First-principles data

Calculations on tetragonal Pd₆SbTe₂ (I4mm, tetragonal) (at 2.5 GPa) with r²SCAN yield a ΔV/V0 of -2.286 %.